Relaxed structures from a DFT study of CdSe (P63mc); wurtzite structure, in tension along [2-1-10]

They can include metastable forms, forms that only their symmetry keeps from distorting, and reference structures, such as a clean host or a free molecule. Many lattices were held, and may come from another functional.

The crystal (CdSe), relaxed in r2SCAN with its tensile strain held at 1% and its other strains free:
{"group": "Cmc2_1", "cell": {"a": 4.381, "b": 7.475, "c": 7.058}, "sites": [["Cd", "4a", 0, 0.1663, 0.9999], ["Se", "4a", 0, 0.1692, 0.6231]]}

The crystal (CdSe), relaxed in r2SCAN with its tensile strain held at 2.5% and its other strains free:
{"group": "Cmc2_1", "cell": {"a": 4.446, "b": 7.419, "c": 7.034}, "sites": [["Cd", "4a", 0, 0.1656, 0.0007], ["Se", "4a", 0, 0.1731, 0.6223]]}

The crystal (CdSe), relaxed in r2SCAN with its tensile strain held at 5% and its other strains free:
{"group": "Cmc2_1", "cell": {"a": 4.554, "b": 7.319, "c": 6.986}, "sites": [["Cd", "4a", 0, 0.1637, 0.0019], ["Se", "4a", 0, 0.1806, 0.6211]]}

The crystal (CdSe), relaxed in r2SCAN with its tensile strain held at 7.5% and its other strains free:
{"group": "Cmc2_1", "cell": {"a": 4.663, "b": 7.207, "c": 6.938}, "sites": [["Cd", "4a", 0, 0.1603, 0.0028], ["Se", "4a", 0, 0.1899, 0.6202]]}

The crystal (CdSe), relaxed in r2SCAN with its tensile strain held at 10% and its other strains free:
{"group": "Cmc2_1", "cell": {"a": 4.771, "b": 7.093, "c": 6.882}, "sites": [["Cd", "4a", 0, 0.1567, 0.0035], ["Se", "4a", 0, 0.1995, 0.6195]]}

The crystal (CdSe), relaxed in r2SCAN with its tensile strain held at 12.5% and its other strains free:
{"group": "Cmc2_1", "cell": {"a": 4.879, "b": 6.971, "c": 6.821}, "sites": [["Cd", "4a", 0, 0.1533, 0.4959], ["Se", "4a", 0, 0.2094, 0.8811]]}

The crystal (CdSe), relaxed in r2SCAN with its tensile strain held at 15% and its other strains free:
{"group": "Cmc2_1", "cell": {"a": 4.988, "b": 6.838, "c": 6.755}, "sites": [["Cd", "4a", 0, 0.1498, 0.0045], ["Se", "4a", 0, 0.2203, 0.6185]]}

The crystal (CdSe), relaxed in r2SCAN with its tensile strain held at 17.5% and its other strains free:
{"group": "Cmc2_1", "cell": {"a": 5.096, "b": 6.693, "c": 6.683}, "sites": [["Cd", "4a", 0, 0.1473, 0.0049], ["Se", "4a", 0, 0.2313, 0.6181]]}

The crystal (CdSe), relaxed in r2SCAN with its tensile strain held at 20% and its other strains free:
{"group": "Cmc2_1", "cell": {"a": 5.205, "b": 6.532, "c": 6.61}, "sites": [["Cd", "4a", 0, 0.1472, 0.0056], ["Se", "4a", 0, 0.2417, 0.6174]]}

The crystal (CdSe), relaxed in r2SCAN with its tensile strain held at 23.13% and its other strains free:
{"group": "Cmc2_1", "cell": {"a": 5.34, "b": 6.259, "c": 6.536}, "sites": [["Cd", "4a", 0, 0.1534, 0.0072], ["Se", "4a", 0, 0.2547, 0.6158]]}

The crystal (CdSe), relaxed in r2SCAN with its tensile strain held at 21.41% and its other strains free:
{"group": "Cmc2_1", "cell": {"a": 5.266, "b": 6.425, "c": 6.575}, "sites": [["Cd", "4a", 0, 0.1488, 0.0061], ["Se", "4a", 0, 0.2474, 0.6169]]}

The crystal (CdSe), relaxed in r2SCAN with its tensile strain held at 22.05% and its other strains free:
{"group": "Cmc2_1", "cell": {"a": 5.294, "b": 6.381, "c": 6.554}, "sites": [["Cd", "4a", 0, 0.1491, 0.0065], ["Se", "4a", 0, 0.2499, 0.6165]]}

The crystal (CdSe), relaxed in r2SCAN with its tensile strain held at 22.5% and its other strains free:
{"group": "Cmc2_1", "cell": {"a": 5.313, "b": 6.336, "c": 6.546}, "sites": [["Cd", "4a", 0, 0.1506, 0.0067], ["Se", "4a", 0, 0.2518, 0.6163]]}

The crystal (CdSe), relaxed in PBEsol with its tensile strain held at 1% and its other strains free:
{"group": "Cmc2_1", "cell": {"a": 4.345, "b": 7.416, "c": 7.006}, "sites": [["Cd", "4a", 0, 0.1664, 0.5001], ["Se", "4a", 0, 0.1692, 0.8769]]}

The crystal (CdSe), relaxed in PBEsol with its tensile strain held at 2.5% and its other strains free:
{"group": "Cmc2_1", "cell": {"a": 4.41, "b": 7.36, "c": 6.981}, "sites": [["Cd", "4a", 0, 0.1658, 0.4993], ["Se", "4a", 0, 0.173, 0.8777]]}

The crystal (CdSe), relaxed in PBEsol with its tensile strain held at 5% and its other strains free:
{"group": "Cmc2_1", "cell": {"a": 4.517, "b": 7.261, "c": 6.934}, "sites": [["Cd", "4a", 0, 0.1633, 0.0019], ["Se", "4a", 0, 0.181, 0.6211]]}

The crystal (CdSe), relaxed in PBEsol with its tensile strain held at 7.5% and its other strains free:
{"group": "Cmc2_1", "cell": {"a": 4.625, "b": 7.152, "c": 6.884}, "sites": [["Cd", "4a", 0, 0.1592, 0.4974], ["Se", "4a", 0, 0.1908, 0.8796]]}

The crystal (CdSe), relaxed in PBEsol with its tensile strain held at 10% and its other strains free:
{"group": "Cmc2_1", "cell": {"a": 4.732, "b": 7.039, "c": 6.828}, "sites": [["Cd", "4a", 0, 0.1557, 0.0034], ["Se", "4a", 0, 0.2004, 0.6196]]}

The crystal (CdSe), relaxed in PBEsol with its tensile strain held at 12.5% and its other strains free:
{"group": "Cmc2_1", "cell": {"a": 4.84, "b": 6.917, "c": 6.767}, "sites": [["Cd", "4a", 0, 0.1521, 0.4961], ["Se", "4a", 0, 0.2107, 0.8809]]}

The crystal (CdSe), relaxed in PBEsol with its tensile strain held at 15% and its other strains free:
{"group": "Cmc2_1", "cell": {"a": 4.947, "b": 6.78, "c": 6.697}, "sites": [["Cd", "4a", 0, 0.1478, 0.0042], ["Se", "4a", 0, 0.2225, 0.6188]]}

The crystal (CdSe), relaxed in PBEsol with its tensile strain held at 17.5% and its other strains free:
{"group": "Cmc2_1", "cell": {"a": 5.055, "b": 6.627, "c": 6.621}, "sites": [["Cd", "4a", 0, 0.1438, 0.4958], ["Se", "4a", 0, 0.2353, 0.8812]]}

The crystal (CdSe), relaxed in PBEsol with its tensile strain held at 22.5% and its other strains free:
{"group": "Cmc2_1", "cell": {"a": 5.27, "b": 6.225, "c": 6.483}, "sites": [["Cd", "4a", 0, 0.1468, 0.4942], ["Se", "4a", 0, 0.2596, 0.8828]]}

The crystal (CdSe), relaxed in PBEsol with its tensile strain held at 20% and its other strains free:
{"group": "Cmc2_1", "cell": {"a": 5.163, "b": 6.449, "c": 6.548}, "sites": [["Cd", "4a", 0, 0.1428, 0.0047], ["Se", "4a", 0, 0.2477, 0.6183]]}

The crystal (CdSe), relaxed in RPBE with its tensile strain held at 1% and its other strains free:
{"group": "Cmc2_1", "cell": {"a": 4.49, "b": 7.666, "c": 7.238}, "sites": [["Cd", "4a", 0, 0.1662, 0.9999], ["Se", "4a", 0, 0.169, 0.6231]]}

The crystal (CdSe), relaxed in RPBE with its tensile strain held at 2.5% and its other strains free:
{"group": "Cmc2_1", "cell": {"a": 4.557, "b": 7.614, "c": 7.215}, "sites": [["Cd", "4a", 0, 0.1655, 0.4995], ["Se", "4a", 0, 0.1724, 0.8775]]}

The crystal (CdSe), relaxed in RPBE with its tensile strain held at 5% and its other strains free:
{"group": "Cmc2_1", "cell": {"a": 4.668, "b": 7.528, "c": 7.174}, "sites": [["Cd", "4a", 0, 0.1639, 0.4985], ["Se", "4a", 0, 0.1785, 0.8785]]}

The crystal (CdSe), relaxed in RPBE with its tensile strain held at 7.5% and its other strains free:
{"group": "Cmc2_1", "cell": {"a": 4.779, "b": 7.436, "c": 7.127}, "sites": [["Cd", "4a", 0, 0.1608, 0.0021], ["Se", "4a", 0, 0.1857, 0.6209]]}

The crystal (CdSe), relaxed in RPBE with its tensile strain held at 10% and its other strains free:
{"group": "Cmc2_1", "cell": {"a": 4.89, "b": 7.339, "c": 7.082}, "sites": [["Cd", "4a", 0, 0.1576, 0.0026], ["Se", "4a", 0, 0.1931, 0.6204]]}

The crystal (CdSe), relaxed in RPBE with its tensile strain held at 12.5% and its other strains free:
{"group": "Cmc2_1", "cell": {"a": 5.001, "b": 7.245, "c": 7.033}, "sites": [["Cd", "4a", 0, 0.1542, 0.0028], ["Se", "4a", 0, 0.2006, 0.6202]]}

The crystal (CdSe), relaxed in RPBE with its tensile strain held at 15% and its other strains free:
{"group": "Cmc2_1", "cell": {"a": 5.112, "b": 7.147, "c": 6.983}, "sites": [["Cd", "4a", 0, 0.151, 0.0028], ["Se", "4a", 0, 0.2081, 0.6202]]}

The crystal (CdSe), relaxed in RPBE with its tensile strain held at 17.5% and its other strains free:
{"group": "Cmc2_1", "cell": {"a": 5.224, "b": 7.047, "c": 6.934}, "sites": [["Cd", "4a", 0, 0.1475, 0.4974], ["Se", "4a", 0, 0.216, 0.8796]]}

The crystal (CdSe), relaxed in RPBE with its tensile strain held at 20% and its other strains free:
{"group": "Cmc2_1", "cell": {"a": 5.335, "b": 6.938, "c": 6.886}, "sites": [["Cd", "4a", 0, 0.1441, 0.0021], ["Se", "4a", 0, 0.2238, 0.6209]]}

The crystal (CdSe), relaxed in RPBE with its tensile strain held at 22.5% and its other strains free:
{"group": "Cmc2_1", "cell": {"a": 5.446, "b": 6.834, "c": 6.844}, "sites": [["Cd", "4a", 0, 0.1408, 0.0014], ["Se", "4a", 0, 0.2314, 0.6216]]}

The crystal (CdSe), relaxed in RPBE with its tensile strain held at 27.5% and its other strains free:
{"group": "Cmc2_1", "cell": {"a": 5.668, "b": 6.628, "c": 6.783}, "sites": [["Cd", "4a", 0, 0.134, 0.9992], ["Se", "4a", 0, 0.246, 0.6238]]}

The crystal (CdSe), relaxed in RPBE with its tensile strain held at 30% and its other strains free:
{"group": "Cmc2_1", "cell": {"a": 5.779, "b": 6.524, "c": 6.767}, "sites": [["Cd", "4a", 0, 0.1308, 0.5025], ["Se", "4a", 0, 0.2527, 0.8745]]}

The crystal (CdSe), relaxed in RPBE with its tensile strain held at 25% and its other strains free:
{"group": "Cmc2_1", "cell": {"a": 5.557, "b": 6.737, "c": 6.814}, "sites": [["Cd", "4a", 0, 0.1374, 0.0004], ["Se", "4a", 0, 0.2384, 0.6226]]}
